DFT-PBEsol run on ordered W0.5Mo0.5O3, freestanding sheet (remark: doubtful) finished: electron affinity χ = 7.69 eV
DFT-r2SCAN run on InCd2NaS4 [#8] (remark: doubtful) finished: hole conductivity effective mass (directional harmonic mean) = 0.769 m0
PET-OMat-S (machine-learned potential) run on IrLiRbCl6 [#149] finished: V/N = 29.4 Å^3/atom
DFT-HSE06 run on Zn5HgS5Se [#156] finished: me* = 0.20 m0
vdW-DF run on LiCd2InSe4 [I-42m], +3% biaxial strain in the (001) plane finished: theoretical direct band gap = 1.230 eV
DFT-PBEsol run on WCrN2 [#160], magnetic moments in a 120° spiral (remark: doubtful) finished: relative energy (ferromagnetic start = 0) = -179.9 meV per Cr atom
DFT-r2SCAN run on InLa2O2 [#139], ε_biax = +1.6% in the (001) plane finished: V/N = 24.3 Å^3/atom
SevenNet-l3i5+D3(BJ) (machine-learned potential) run on NaCaHfNbO6 [F-43m] finished: V/N = 13.2 Å^3/atom